Relaxed structures from a DFT study of an N vacancy near the interface of Si3N4 on the polar faces of GaN

They can include metastable forms and reference structures, such as a clean host or a free molecule. Learned potentials proposed many of the starting structures, and made any amorphous part.

A periodic cell (Ga150H42N291Si100, net moment 1 μB), relaxed in HSE06:
583
Lattice="11.0371 11.4701 0 -11.9201 11.4701 0 -0.2932 -0.2245 23.9293" pbc="T T T"
H -4.223 10.282 0.027
H 7.26 10.271 0.027
N -1.75 12.682 0.458
N 9.718 12.657 0.481
N -0.414 18.088 0.544
N 0.003 6.582 0.62
N -2.311 4.375 0.699
N -2.697 15.854 0.721
N 2.156 8.828 0.836
N -0.944 9.61 0.8
N -7.17 11.071 0.778
N 4.293 11.074 0.758
N -4.918 13.421 0.826
N 6.553 13.418 0.818
N -8.079 14.162 0.836
N 3.403 14.177 0.839
N 0.342 15.024 0.847
N -5.764 16.433 0.755
N 5.695 16.444 0.765
N 1.728 20.312 0.844
N -1.381 21.084 0.805
N 0.741 3.5 0.904
N 3.045 5.743 0.873
N -3.176 7.345 0.949
N -6.212 8.069 0.908
N 5.26 8.054 0.881
N -10.233 11.875 0.88
N 1.243 11.887 0.859
N 2.62 17.237 0.891
N -3.611 18.807 0.938
N -4.058 10.389 1.015
N 7.41 10.376 1.017
Ga 9.225 10.94 1.341
Ga -2.244 10.955 1.328
Ga 8.298 13.941 1.266
Ga -3.171 13.952 1.267
Ga 0.393 1.623 1.417
Ga 4.751 6.232 1.397
Ga 1.777 7.001 1.383
Ga -1.354 7.823 1.389
Ga 0.838 10.166 1.392
Ga 6.082 11.721 1.439
Ga 2.933 12.363 1.445
Ga -0.032 13.141 1.368
Ga -6.227 14.625 1.415
Ga 5.255 14.633 1.407
Ga -0.94 16.334 1.437
Ga 4.316 17.723 1.424
Ga 1.341 18.487 1.368
Ga -1.783 19.29 1.363
Ga 0.4 21.626 1.41
Ga 2.575 4.05 1.475
Ga -0.547 4.831 1.454
Ga -3.633 5.548 1.471
Ga -7.561 9.325 1.503
Ga 3.911 9.321 1.475
Ga -5.388 11.725 1.454
Ga -8.542 12.35 1.462
Ga 2.153 15.544 1.477
Ga -4.054 17.011 1.468
Ga -4.48 8.604 1.572
Ga 6.994 8.588 1.561
N -1.376 7.836 3.34
N -2.259 10.929 3.306
N 9.216 10.92 3.314
N -0.086 13.205 3.343
N -3.121 13.965 3.281
N 8.356 13.96 3.283
N -1.814 19.303 3.323
N 0.353 1.715 3.378
N 2.567 3.983 3.416
N -0.517 4.811 3.368
N -3.603 5.539 3.391
N 4.814 6.299 3.371
N 1.691 7.072 3.362
N -7.569 9.356 3.422
N 3.907 9.351 3.397
N 0.812 10.111 3.365
N -5.387 11.656 3.408
N 6.089 11.652 3.395
N -8.443 12.406 3.414
N 3.035 12.41 3.398
N -6.268 14.72 3.372
N 5.215 14.724 3.368
N 2.132 15.463 3.416
N -0.944 16.294 3.354
N -4.042 17.006 3.386
N 4.377 17.781 3.394
N 1.25 18.551 3.357
N 0.373 21.577 3.381
N -4.476 8.606 3.475
N 6.999 8.595 3.464
Ga 0.802 3.491 4.015
Ga -2.275 4.253 4
Ga 3.026 5.789 3.983
Ga -0.054 6.585 4.028
Ga -3.133 7.325 4.031
Ga 5.224 8.067 4.048
Ga 2.121 8.849 4.017
Ga -0.949 9.639 3.985
Ga -4.023 10.42 4.017
Ga 7.449 10.412 4.007
Ga 4.342 11.145 4.045
Ga -10.232 11.902 4.007
Ga 1.242 11.912 3.98
Ga -1.828 12.698 3.998
Ga 9.643 12.689 4.012
Ga -4.908 13.457 3.963
Ga 6.568 13.453 3.954
Ga -8.018 14.191 4.038
Ga 3.463 14.195 4.025
Ga 0.367 14.971 4.006
Ga -2.704 15.728 3.989
Ga -5.818 16.489 4.02
Ga 5.66 16.491 4.026
Ga 2.584 17.27 3.984
Ga -0.49 18.064 4.027
Ga -3.569 18.793 4.021
Ga 1.683 20.319 4.032
Ga -1.391 21.103 3.989
Ga -6.249 8.077 4.068
Ga -7.132 11.148 4.067
N -2.266 4.27 5.947
N 3.022 5.796 5.947
N -0.954 9.645 5.94
N -4.915 13.454 5.936
N 6.565 13.453 5.926
N -2.705 15.741 5.939
N 2.58 17.274 5.95
N -1.391 21.112 5.945
N -1.387 1.218 5.97
N 0.811 3.504 5.967
N -0.068 6.576 5.971
N -3.14 7.341 5.968
N -6.253 8.095 6.001
N 5.224 8.086 5.983
N -9.347 8.871 5.979
N 2.129 8.868 5.965
N -4.027 10.413 5.967
N 7.453 10.408 5.957
N -7.135 11.157 6.01
N 4.342 11.154 5.988
N -10.228 11.921 5.977
N 1.244 11.925 5.953
N -1.83 12.691 5.959
N -8.018 14.207 5.987
N 3.461 14.211 5.973
N 0.368 14.979 5.957
N -5.806 16.497 5.961
N 5.673 16.501 5.966
N -0.506 18.05 5.97
N -3.577 18.808 5.96
Ga 0.381 1.726 6.632
Ga -2.719 2.488 6.59
Ga 2.578 4.017 6.609
Ga -0.499 4.782 6.598
Ga -3.597 5.551 6.571
Ga 4.782 6.292 6.598
Ga 1.713 7.077 6.59
Ga -1.378 7.875 6.602
Ga -4.476 8.625 6.586
Ga 7.001 8.619 6.57
Ga -7.584 9.37 6.623
Ga 3.895 9.366 6.599
Ga -10.669 10.145 6.63
Ga 0.807 10.149 6.61
Ga -2.266 10.91 6.615
Ga 9.214 10.905 6.613
Ga -5.362 11.678 6.609
Ga 6.117 11.676 6.588
Ga -8.472 12.433 6.637
Ga 3.004 12.433 6.607
Ga -0.064 13.2 6.618
Ga -3.161 13.96 6.59
Ga -6.248 14.71 6.6
Ga 5.231 14.711 6.588
Ga 2.136 15.492 6.597
Ga -0.941 16.257 6.594
Ga -4.038 17.018 6.566
Ga 4.341 17.768 6.603
Ga 1.272 18.552 6.6
Ga -1.817 19.343 6.605
N -2.719 2.502 8.539
N -0.484 4.791 8.548
N -3.599 5.571 8.506
N -6.692 6.295 8.549
N 4.785 6.287 8.543
N 1.716 7.086 8.53
N -1.373 7.908 8.548
N -4.484 8.634 8.529
N 6.997 8.63 8.512
N 3.894 9.36 8.536
N 6.108 11.672 8.548
N -3.169 13.972 8.542
N 5.224 14.714 8.537
N -0.933 16.267 8.544
N -4.045 17.037 8.502
N 1.274 18.563 8.54
N 0.392 1.733 8.603
N 2.579 4.02 8.566
N -7.588 9.363 8.562
N -10.662 10.151 8.598
N 0.81 10.154 8.576
N -2.272 10.916 8.573
N 9.216 10.912 8.57
N -5.376 11.672 8.572
N -8.473 12.443 8.592
N 3.003 12.444 8.558
N -0.061 13.207 8.586
N -6.257 14.711 8.552
N 2.133 15.496 8.554
N -1.811 19.378 8.551
Ga -2.272 4.307 9.127
Ga -0.058 6.605 9.132
Ga -3.145 7.361 9.125
Ga -6.246 8.088 9.145
Ga 5.235 8.08 9.124
Ga -2.719 15.775 9.13
Ga -0.497 18.076 9.141
Ga -3.586 18.827 9.114
Ga -1.389 1.233 9.191
Ga -5.352 5.024 9.154
Ga 3.012 5.801 9.203
Ga -9.347 8.862 9.229
Ga 2.131 8.864 9.193
Ga -4.041 10.405 9.198
Ga 7.443 10.403 9.174
Ga -7.161 11.147 9.191
Ga 4.318 11.149 9.152
Ga -1.839 12.706 9.191
Ga -4.932 13.457 9.201
Ga 6.551 13.457 9.177
Ga -8.024 14.227 9.237
Ga 3.454 14.227 9.205
Ga 0.389 14.992 9.235
Ga -5.796 16.49 9.163
Ga 2.57 17.276 9.199
Ga 0.838 3.519 9.251
Ga -0.94 9.684 9.274
Ga -10.214 11.916 9.29
Ga 1.261 11.923 9.254
Ga -1.374 21.152 9.285
N -2.275 4.354 11.049
N -0.067 6.645 11.048
N -3.133 7.389 11.04
N -3.572 18.854 11.026
N -1.408 1.256 11.128
N -5.336 4.997 11.103
N 5.251 8.046 11.057
N -6.233 8.056 11.081
N 2.141 8.847 11.141
N 7.433 10.41 11.14
N -7.203 11.102 11.129
N 4.282 11.109 11.083
N -1.865 12.728 11.131
N 6.554 13.451 11.142
N -2.726 15.82 11.053
N -5.782 16.463 11.116
N 2.561 17.287 11.143
N -0.504 18.115 11.06
N 3.002 5.811 11.152
N -9.336 8.84 11.187
N -4.06 10.409 11.17
N 1.269 11.921 11.22
N -4.935 13.449 11.171
N -8.025 14.242 11.198
N 3.453 14.241 11.158
N 0.382 15.015 11.229
N 0.838 3.542 11.251
N -0.939 9.753 11.301
N -10.205 11.905 11.266
N -1.365 21.22 11.315
Ga -2.699 2.576 11.682
Ga -0.512 4.879 11.651
Ga -3.605 5.632 11.709
Ga -6.682 6.261 11.702
Ga 4.794 6.256 11.71
Ga -1.385 7.907 11.738
Ga -4.481 8.595 11.707
Ga 7.004 8.6 11.673
Ga 3.933 9.297 11.689
Ga -5.452 11.646 11.734
Ga 6.036 11.644 11.684
Ga -3.151 14.048 11.704
Ga -0.966 16.35 11.652
Ga -4.051 17.106 11.712
Ga -1.831 19.377 11.732
Ga 1.665 7.071 11.786
Ga -7.551 9.288 11.753
Ga 3.04 12.442 11.837
Ga -0.091 13.197 11.829
Ga -6.258 14.705 11.805
Ga 5.223 14.702 11.757
Ga 1.227 18.53 11.824
Ga 0.356 1.724 11.853
Ga 0.916 10.133 11.945
Ga -2.358 11.018 11.859
Ga 9.134 11.014 11.851
Ga -8.438 12.442 11.881
Ga 2.16 15.535 11.911
Ga 2.61 4.071 11.963
Ga -10.551 10.116 12.013
H 0.227 1.538 13.4
H 3.266 12.585 13.413
H -0.231 13.005 13.372
N -2.497 2.964 13.528
N 5.69 11.528 13.52
H -8.219 12.599 13.462
N -0.66 5.211 13.588
N -3.384 5.775 13.622
N -6.462 6.106 13.595
N 5.01 6.118 13.615
N -1.478 7.818 13.639
N -4.493 8.274 13.595
N 6.989 8.306 13.56
N -5.822 11.532 13.572
N -2.987 14.444 13.556
N -1.143 16.69 13.582
N -3.851 17.263 13.627
N -1.937 19.304 13.629
N 1.386 7.184 13.701
N -7.422 8.683 13.743
N 4.058 8.731 13.656
N 0.938 18.619 13.747
N 2.491 15.781 13.786
N 2.959 4.31 13.854
N 1.52 9.899 13.856
N -2.908 11.504 13.935
N 8.621 11.493 13.903
N -6.347 14.637 13.928
N 5.136 14.631 13.859
H 0.004 4.546 14.009
H 4.276 9.662 14.04
N -9.905 9.834 13.967
H -0.479 16.026 14.008
Si -2.303 4.582 14.063
Si -3.075 7.414 14.147
Si 5.496 7.646 14.136
H -7.219 9.616 14.129
H -5.372 14.885 14.131
H 6.1 14.911 14.07
Si -2.78 16.067 14.081
Si -3.531 18.902 14.141
Si -5.984 7.611 14.19
Si -0.206 6.845 14.274
Si -0.682 18.321 14.273
Si 2.355 8.437 14.365
Si 4.093 16.135 14.354
Si -7.366 16.159 14.429
H 0.508 2.68 14.489
H -2.165 11.016 14.491
H 9.349 10.993 14.462
H -0.005 14.161 14.456
Si 1.934 19.819 14.482
Si -4.521 11.209 14.628
Si 6.997 11.216 14.57
Si -6.302 12.845 14.629
Si 5.213 12.861 14.554
Si -3.087 13.214 14.723
Si 8.439 13.206 14.691
Si 0.838 10.679 15.149
N 0.09 14.912 15.14
N 0.582 3.427 15.182
Si 2.194 3.957 15.333
Si -10.556 10.618 15.272
N -4.654 12.865 15.323
N 6.856 12.875 15.257
Si 1.71 15.425 15.256
N -10.364 12.294 15.548
N 1.054 12.345 15.461
N -0.853 10.704 15.628
N -2.264 4.324 15.726
N -2.73 15.822 15.748
N -1.225 22.138 15.676
N 5.696 7.695 15.841
N 2.901 14.266 15.831
N -1.349 1.844 15.895
N -5.785 7.647 15.901
N -3.004 7.847 15.856
N -4.893 10.166 15.904
N 6.658 10.229 15.888
N -7.256 11.964 15.933
N 4.254 12.044 15.853
N -1.83 13.343 15.924
N -8.537 14.273 15.936
N -3.474 19.327 15.851
N -0.374 6.766 16.036
N 2.778 8.216 16.015
N -0.874 18.249 16.022
N 4.242 16.336 16.083
Si -0.853 3.466 16.162
N -8.676 8.044 16.165
Si 2.57 12.699 16.232
Si -1.317 14.966 16.169
N -7.23 16.372 16.192
Si -0.074 0.816 16.298
H -2.432 5.11 16.337
Si -0.55 12.313 16.282
Si -8.881 12.698 16.336
Si -4.437 8.583 16.428
Si 7.033 8.628 16.412
H -2.913 16.593 16.375
N 1.485 16.76 16.394
N 1.955 5.286 16.469
Si 4.333 8.061 16.709
N 1.248 10.118 16.757
Si 5.353 10.981 16.838
Si -1.663 7.564 16.892
Si -7.103 7.931 16.891
N -10.193 10.022 16.907
Si -6.204 10.85 16.9
Si -2.167 19.024 16.92
H 5.981 13.607 17.038
Si 4.069 14.845 16.972
H -5.557 13.556 17.104
Si -7.409 14.88 17.104
Si 0.481 5.726 17.216
Si -0.382 10.205 17.232
Si 2.977 16.889 17.196
Si 0.03 17.238 17.157
Si 3.435 5.489 17.308
N 4.293 9.711 17.304
Si -0.814 21.66 17.295
Si 2.566 9.397 17.388
N -7.232 9.575 17.513
N -0.456 4.187 17.63
Si -8.968 9.157 17.601
N -0.843 15.689 17.616
N 5.249 13.881 17.697
H -4.699 6.162 17.803
N -6.273 13.817 17.789
N -1.115 8.886 17.909
N 2.156 12.851 17.891
H -5.145 17.381 17.873
N -1.639 20.372 17.928
N -0.136 0.314 18.008
N 3.911 6.97 18.005
N -0.588 11.768 17.983
N -9.337 12.892 17.973
N -2.079 6.433 18.096
N -4.376 8.753 18.144
N 7.068 8.822 18.124
N 6.458 11.66 18.146
N -2.598 17.88 18.121
N 3.602 18.185 18.099
N -5.05 11.542 18.151
N 3.029 15.496 18.191
N 3.474 4.105 18.336
H 1.629 12.1 18.308
H -9.899 12.156 18.376
H 8.251 13.464 18.601
H -3.037 13.58 18.55
N 0.117 18.233 18.587
Si -3.582 6.012 18.748
N 0.634 6.617 18.721
Si -4.071 10.329 18.875
Si 7.402 10.405 18.853
Si 2.203 14.22 18.926
Si -4.064 17.362 18.87
Si -1.598 3.844 18.971
Si -9.273 14.251 19.024
N -1.916 2.155 19.101
N 2.377 9.141 19.095
Si -5.996 12.636 19.128
Si 5.506 12.819 19.116
N -2.215 13.641 19.146
Si -1.778 15.329 19.081
N -3.286 4.389 19.177
N -9.362 8.826 19.333
Si -1.107 0.681 19.425
Si -0.938 6.448 19.409
Si -1.518 12.108 19.436
N -3.462 15.835 19.413
Si -1.399 17.97 19.378
Si 3.393 7.739 19.47
N -2.45 10.615 19.498
N 9.007 10.671 19.482
Si -1.293 9.238 19.617
Si -1.822 20.749 19.63
Si -4.964 8.116 19.713
Si 6.468 8.194 19.671
Si 3.813 17.764 19.815
N -6.974 11.352 19.924
N 4.572 11.527 19.913
Si 1.127 18.729 19.931
N 1.19 2.913 19.988
N 0.815 14.508 19.954
N -0.854 4.861 20.117
N 4.829 8.32 20.135
N 3.308 13.833 20.149
N -6.105 16.013 20.11
N -0.961 16.46 20.092
N -3.964 6.846 20.235
N -8.125 13.765 20.189
N 4.949 16.406 20.181
Si 1.631 6.472 20.265
N -6.575 7.925 20.26
N -4.822 9.746 20.309
N 6.71 9.826 20.309
N 2.105 17.338 20.265
N -4.53 18.35 20.256
N -2.079 19.231 20.321
Si -4.425 4.089 20.401
N -1.537 7.74 20.356
Si 1.805 10.111 20.439
N -5.433 13.703 20.401
N 5.916 13.99 20.358
N 0.093 9.811 20.511
N -9.786 11.743 20.519
N 1.71 11.834 20.451
Si -4.605 15.234 20.521
Si -9.758 10.023 20.582
Si 0.693 16.135 20.628
N -0.468 21.32 20.579
Si 0.736 4.444 20.676
Si -6.699 9.714 20.797
Si 4.87 9.968 20.757
Si -8.158 12.17 20.793
Si 3.332 12.259 20.787
Si -6.904 14.685 20.813
Si 4.42 14.869 20.764
Si 0.697 13.076 21.047
Si 1.109 1.521 21.09
H -0.27 10.575 21.093
H -0.836 22.124 21.102
N -0.51 0.885 21.163
N -0.899 12.353 21.152
Si -2.781 7.354 21.48
H 0.418 8.093 21.533
Si -3.286 18.83 21.468
N 0.225 18.826 21.546
H -0.324 19.682 21.495
N 3.171 9.971 21.594
N 0.744 7.143 21.697
N -8.334 9.847 21.677
Si -4.206 10.072 21.912
Si 7.279 10.098 21.923
N -4.131 4.307 22.148
N -3.522 11.719 22.166
N 7.926 11.733 22.181
N -4.457 15.553 22.247
N -3.284 8.718 22.327
N 8.166 8.721 22.346
N 0.338 16.3 22.339
N 0.582 4.698 22.402
N -1.986 6.01 22.426
H 5.648 5.984 22.428
N -5.941 10.133 22.389
N 5.552 10.234 22.384
N -7.336 15.039 22.429
N 4.068 15.129 22.427
N -2.399 17.471 22.367
Si -1.689 1.205 22.535
H -4.317 12.262 22.517
H 7.123 12.266 22.529
N -7.844 12.371 22.469
N 3.641 12.434 22.464
Si -2.077 12.687 22.519
N 1.25 13.776 22.531
N -1.745 14.466 22.54
N 1.656 2.243 22.572
N -1.414 2.95 22.572
H -5.981 6.132 22.58
Si -0.627 17.695 22.642
Si -2.54 4.356 22.849
Si -0.244 6.151 22.759
Si 4.045 10.849 22.935
Si -2.888 15.816 22.883
Si -6.038 16.086 22.94
Si 5.346 16.2 22.944
Si -7.422 10.795 22.956
Si -8.495 13.837 23.044
Si 2.991 13.89 23.045
Si 0.317 3.229 23.128
Si -0.034 14.814 23.055
H 1.906 8.593 23.746
H -1.319 9.358 23.712
H -1.74 20.849 23.716
H -6.464 7.897 23.82
H 5.015 7.887 23.793
H 1.489 20.095 23.753
H -3.506 7.27 23.868
H -3.948 18.741 23.858
